Task: estimate the PBE result for a (0001)-oriented surface of karelianite (vanadium sesquioxide) (7.2 Å thick film).
Answer: surface energy per unit area 1.43 J/m²